Computed values

We ran r2SCAN on orthorhombic Gd2TeO6 (P2_12_12_1) and found that its largest spin moment within a sphere is 6.87 μB, its mean spin splitting in the top 1 eV of filled states is 0.010 eV, its mean spin splitting in the bottom 1 eV of empty states is 0.009 eV and its best other order less best altermagnet is 0.0 meV per magnetic atom.
We ran r2SCAN on LaCo2Zn2 (C2/m) and found that its largest spin moment within a sphere is 1.43 μB.
We ran r2SCAN on orthorhombic NbCr2B4 (Immm) and found that its largest spin moment within a sphere is 1.70 μB.
We ran r2SCAN+U+rVV10 on monoclinic Tl2MnIn2Cl6 (C2/m) and found that its largest spin moment within a sphere is 4.50 μB.
When hexagonal Zr2FeCo3 (P6_3/mmc) is calculated with r2SCAN, the largest spin moment within a sphere is 2.77 μB and the best other order less best altermagnet is -128 meV per magnetic atom.
We ran r2SCAN+U on green phase Lu-211 and found that its largest spin moment within a sphere is 0.65 μB and its best other order less best altermagnet is -4.1 meV per magnetic atom.
When monoclinic Fe4(C2O4)(PO4)2·2H2O (P2_1/c) is calculated with r2SCAN+U+rVV10, the largest spin moment within a sphere is 3.41 μB and the best other order less best altermagnet is -1.4 meV per magnetic atom.
When monoclinic C4H4MnN8O2 (P2_1/c) is calculated with r2SCAN+rVV10, the largest spin moment within a sphere is 3.99 μB and the best other order less best altermagnet is -16 meV per magnetic atom.
We ran r2SCAN on monoclinic Cr2NiIr8 (C2/m) and found that its largest spin moment within a sphere is 2.29 μB.
We ran r2SCAN on monoclinic YbBiO4 (P2/c) and found that its largest spin moment within a sphere is 0.93 μB.
When monoclinic LiTi3O6 (Cm) is calculated with r2SCAN+U, the largest spin moment within a sphere is 0.63 μB.
When triclinic ZnCo(PO4)(OH) (P-1) is calculated with r2SCAN+U, the largest spin moment within a sphere is 2.64 μB.
We ran r2SCAN on orthorhombic Fe2SiP (Pmc2_1) and found that its largest spin moment within a sphere is 1.47 μB and its best other order less best altermagnet is -43 meV per magnetic atom.
When orthorhombic Rb2FeO4 (rubidium ferrate(VI)) (Pnma) is calculated with r2SCAN+U, the largest spin moment within a sphere is 1.43 μB and the best other order less best altermagnet is -0.7 meV per magnetic atom.
When Rb2LaNpTe4 (P2/m) is calculated with r2SCAN+rVV10, the largest spin moment within a sphere is 3.86 μB.
When ZrV(PO4)2 (C2/m) is calculated with r2SCAN+U, the largest spin moment within a sphere is 2.22 μB.
When rhombohedral TlYbSe2 (R-3m) is calculated with r2SCAN+rVV10, the largest spin moment within a sphere is 0.63 μB.
We ran r2SCAN on KAmMo2O8 (C2/c) and found that its largest spin moment within a sphere is 5.37 μB.
When Rb5AmO4 (Pmmn) is calculated with r2SCAN+rVV10, the largest spin moment within a sphere is 5.04 μB.
We ran r2SCAN on orthorhombic Sc2CoNi2 (Immm) and found that its largest spin moment within a sphere is 1.81 μB.
When trigonal KMnNpCl6 (P-31c) is calculated with r2SCAN+U, the largest spin moment within a sphere is 4.51 μB.
When hexagonal Mn4GeC2As (P-6m2) is calculated with r2SCAN, the largest spin moment within a sphere is 2.25 μB, the mean spin splitting in the top 1 eV of filled states is 0.023 eV, the mean spin splitting in the bottom 1 eV of empty states is 0.021 eV, the largest spin polarisation of a current is 0.0 % and the best other order less best altermagnet is 4.0 meV per magnetic atom.
We ran r2SCAN on Ba2NbVS6 (C2/m) and found that its largest spin moment within a sphere is 1.44 μB.
We ran r2SCAN+U on cubic SrFeCmHfO6 (F-43m) and found that its largest spin moment within a sphere is 6.77 μB.